W2Be3Si (space group P63/mmc) was studied in DFT (r2SCAN), where its relative excess of the density of states just below the Fermi level over that just above equals -4 % and its min(DOS just below E_F, DOS just above E_F) equals 0.27 per eV per atom.